Task: estimate the r2SCAN+rVV10 with HSE06 band edges result for trigonal BaMg2Bi2(0001) deposited on tetragonal Ba2SnO4(001).
Answer: VBM of BaMg2Bi2 relative to Ba2SnO4 3.78 eV and CBM of BaMg2Bi2 relative to Ba2SnO4 -0.0753 eV

Task: estimate the r2SCAN+rVV10 with HSE06 band edges result for rhombohedral Sb2Te3(0001) deposited on monoclinic HfS3(001).
Answer: VBM of Sb2Te3 relative to HfS3 1.63 eV and CBM of Sb2Te3 relative to HfS3 -0.0926 eV